Computed values

## elementary step CH2CH* + * → CH2C* + H* on Al3Ti(110) with Al termination
RPBE//rev-vdW-DF2 results
Ea from the adsorbed reactant: 0.44 eV

## the reaction IrO(EtCp)* → Ir(EtCp)* + O* on Ir(211)
r2SCAN+rVV10//rev-vdW-DF2 results
remark: the same calculation in rev-vdW-DF2 missed its lab check
Ea from the adsorbed reactant: 0.39 eV

## reaction Ru(PhEt)* → Ru(cyclo[C(CHCH3)CHCHCHCHCH])* + H* on Ru(0001), PhEt: ethylbenzene
r2SCAN+rVV10//rev-vdW-DF2 results
remark: the same calculation in rev-vdW-DF2 missed its lab check
Ea from the adsorbed reactant: 0.77 eV

## the reaction Mo(CH2CHCH2)(CO)2* → Mo(CH2CHCH2)(CO)* + CO* on Mo(321)
optB88-vdW//rev-vdW-DF2 results
remark: the same calculation in rev-vdW-DF2 missed its lab check; the saddle has no imaginary mode on a rigid slab
Ea from the adsorbed reactant: 0.57 eV

## surface reaction TiI4* → TiI3* + I* on the Al-terminated γ-TiAl(110) surface
optB88-vdW//rev-vdW-DF2 results
remark: the same calculation in rev-vdW-DF2 missed its lab check; an adsorbed state has a lower form, perhaps behind a barrier; DFT didn't follow the whole path
Ea from the adsorbed reactant: 0.17 eV

## elementary step SiCl2F2* + * → SiClF2* + Cl* on NbSi2(10-12) with Si termination
rev-vdW-DF2 results
remark: this method missed its lab check
Ea from the adsorbed reactant: 0.41 eV
transition-state energy relative to the gas-phase reactant: 0.08 eV

## CH2CCHC(CH2)OH* ⟶ CH2CCHC(CH2)O* + H* at the Si-terminated (011) facet of PtSi (lattice constants b < a < c)
RPBE//rev-vdW-DF2 results
remark: the barrier may be too low, as DFT didn't follow the whole path
Ea from the adsorbed reactant: 0.89 eV
transition-state energy relative to the gas-phase reactant: -1.10 eV

## the reaction Mo(N(CH3)2)3(NH2)* → Mo(HN(CH3)2)(N(CH3)2)2(NH)* on Mo/N-terminated β-Mo2N(001)
optB88-vdW//rev-vdW-DF2 results
remark: the same calculation in rev-vdW-DF2 missed its lab check
Ea from the adsorbed reactant: 1.49 eV

## reaction RhCp(CO)2* → Rh(cyclo[CCHCHCHCH])(CO)2* + H* on Rh(111) precovered with 3.8 NH per nm², surface cell area 1.57 nm²
rev-vdW-DF2 results
remark: this method missed its lab check on clean surfaces' barriers
Ea from the adsorbed reactant: 0.69 eV
transition-state energy relative to the gas-phase reactant: -2.19 eV
ΔETS relative to the clean surface (gas-phase reference for both): 0.46 eV

## the reaction cyclo[CH(SiH3)CHCHCHCH]* → cyclo[CH(SiH2)CHCHCHCH]* + H* on Si-terminated tetragonal MoSi2(112)
rev-vdW-DF2 results
remark: this method missed its lab check
Ea from the adsorbed reactant: 1.12 eV
transition-state energy relative to the gas-phase reactant: -0.59 eV

## CH3C(C)C(CH2)CH3* ⟶ CH3C(C)C(CH)CH3* + H* dissociation on the mixed Ru/Si-terminated (110) facet of RuSi (CsCl type)
RPBE//rev-vdW-DF2 results
Ea from the adsorbed reactant: 0.74 eV

## reaction Ti(N(CH3)2)* → Ti(CH3NCH2)* + H* on Si/Ti-terminated Ti5Si3(0001)
RPBE//rev-vdW-DF2 results
remark: the program warned about an electronic state; its magnetic state may differ from rev-vdW-DF2's
Ea from the adsorbed reactant: 0.10 eV